First-principles data

V_O near the m-ZrO₂(001)/a-SiO₂ interface, depth 1.5 Å into m-ZrO₂ measured from interface 1, 3 Zr neighbours by HSE (remark: one site in one model; includes a wider rearrangement of the stack; this method missed its lab check; includes rebonding) → vertical charge-transition level from +2 to +1, measured from the m-ZrO₂ valence-band maximum 5.10 eV, E_rel (q: +2 → +1, after the vertical transition) 1.58 eV, vertical charge-transition level from +1 to +2, measured from the m-ZrO₂ valence-band maximum 2.17 eV, E_rel (q: +1 → +2, after the vertical transition) 1.35 eV, mass-weighted distortion ΔQ (+2/+1) 18.3 amu^½ Å